rhombohedral silver(I) cyanide (R3m, no. 160) ((11-20) plane strained biaxially by -1%) was studied in mTASK, where its calculated energy gap equals 4.65 eV.

Within r2SCAN meta-GGA, In3AlAs4 (R-3m) is found to have a calculated energy gap of 0.00 eV.

Within r2SCAN+D3(BJ), orthorhombic indium gallium telluride InGaTe3 (Cmc2_1, no. 36) is found to have a calculated energy gap of 0.81 eV.

hexagonal lanthanum indium germanide La6InGe2 (P-62m, no. 189) (at the lattice parameters of La6InSn2) was studied in r2SCAN meta-GGA, where its calculated energy gap equals 0.00 eV.

Within B1WC, triclinic sodium gold iodide NaAuI6 (P-1, no. 2) is found to have a calculated energy gap of 1.62 eV.

Within B3LYP, tetragonal Ag2ZnSiTe4 (I-4, no. 82) is found to have a calculated energy gap of 1.79 eV.

Within HSE06+D3(BJ), hexagonal molybdenum vanadium selenide Mo3VSe8 (P-6m2, no. 187) is found to have a calculated energy gap of 0.33 eV.

Within AM05, orthorhombic iridium aluminum oxide IrAlO4 (Pmmn, no. 59) is found to have a calculated energy gap of 0.00 eV.

Within rVV10, C50H48N6S2 (P-1) is found to have a calculated energy gap of 0.85 eV.

FeCo2Ni (I-4m2) (+0.8% biaxial strain in the (001) plane) was studied in HISS, where its calculated energy gap equals 0.00 eV.

orthorhombic AgTeS2 (Pmn2_1, no. 31) ((010) plane strained biaxially by +2%) was studied in HSE06 hybrid DFT, where its calculated energy gap equals 0.00 eV.

Within HSE06 hybrid DFT, monoclinic ordered Cd0.5Zn0.5Se0.75Te0.25 (C2, no. 5) ((001) plane strained biaxially by -1%) is found to have a calculated energy gap of 1.76 eV.